Calculated properties

We ran DFT (r2SCAN) on Be3GePN5 (P1, #1) (temperature: 300) and found that its phonon thermal conductivity κ_ph in the direction where it is highest, from the Boltzmann equation with r2SCAN at room temperature is 72.26 W m⁻¹ K⁻¹, its isotopically pure average lattice thermal conductivity at room temperature (r2SCAN, BTE) is 73.72 W m⁻¹ K⁻¹, its 4ph scattering rate Γ_4ph normalised by the total rate for heat-carrying modes at room temperature (BTE with r2SCAN force constants) is 1.4 %, its r2SCAN BTE mean free path Λ_50 at 50% thermal conductivity accumulation at room temperature is 227.0 nm, its lattice thermal conductivity along the a axis at room temperature from the Boltzmann transport equation with r2SCAN is 69.08 W m⁻¹ K⁻¹ and its BTE-calculated b-direction phonon thermal conductivity κ_ph at room temperature in r2SCAN is 63.90 W m⁻¹ K⁻¹.
When NiFeSb6 (Pn-3, #201) is calculated with DFT (r2SCAN), the volume per atom is 23.5 Å^3/atom.
We ran DFT (r2SCAN) on a (10-1)-oriented surface of Zn3HgAg2Tl2As4Se12 (P1, #1) and found that its surface energy σ is 0.23 J m-2.
When Al2PtRu (P21, #4) is calculated with DFT (r2SCAN), the volume per atom is 14.2 Å^3/atom.
When V2Zr2C3 (C2/m, #12) is calculated with DFT (r2SCAN), the theoretical energy band gap is 0.00 eV.
We ran r²SCAN+rVV10 on CdAs2 (I4122, #98) (temperature: 300) and found that its phonon thermal conductivity along the c axis at room temperature from r2SCAN Boltzmann transport calculations is 5.26 W m⁻¹ K⁻¹.
When Ag2Cs3 (C2/m, #12) is calculated with DFT-PBEsol, the calculated density is 2.84 g/cm3, the energy relative to competing phases is 52 meV per atom and the D(E_F) is 0.76 per eV per atom.
We ran Boltzmann equation in r²SCAN+U on TlCoPO4 (P21) (temperature: 300) (remark: without scattering by spins) and found that its average lattice thermal conductivity at room temperature from the Boltzmann transport equation with r2SCAN+U is 0.60 W m⁻¹ K⁻¹, its lowest directional κ_L at room temperature (r2SCAN+U, phonon BTE) is 0.50 W m⁻¹ K⁻¹ and its ratio of maximum to minimum directional lattice thermal conductivity at room temperature from the Boltzmann transport equation with r2SCAN+U is 1.41.